Calculated properties

formula & space group & theory & volume [Å³/atom] \\
\hline
Hf₅O₉S & No. 14 & r2SCAN & 12.0 \\
VAlB4 & Cmcm & r2SCAN & 8.1 \\
RbMnZnAs₂ (rubidium manganese zinc arsenide) & No. 119 & r2SCAN & 24.6 \\
InHf₂SbS₆ & No. 162 & r2SCAN & 27.6 \\
CuMg7Hg23BS32 & Cm & HSEsol & 23.6 \\
Cs₃Pd₄Sn₂ intermetallic & No. 42 & r2SCAN+rVV10 & 38.8 \\
Hf5Os8Ga5 & Cmmm & r2SCAN & 15.7 \\
NaGdCd10O8S4 & P1 & r2SCAN & 18.9 \\